Simulation summary

OH-capped Si(111) with 0.9 OH per nm² swapped for Cl (one OH on every top Si before exchange) (cell area 1.15 nm²) was studied in r2SCAN+rVV10 (remark: from a provisional projection), where its mean ICOHP per Cl–Si bond, added Cl with 1 Si neighbours equals -6.47 eV and its avg. Cl-Si bond order from ICOBI, added Cl on 1 Si equals 0.83.